First-principles data

| crystal | space group | functional | remark | electronic density of states near the Fermi level (within about 0.2 eV) [states/eV per atom] |
|---|---|---|---|---|
| orthorhombic Ba$_2$Cd$_3$AgGe$_4$ | C222 | r2SCAN | doubtful | 0.187 |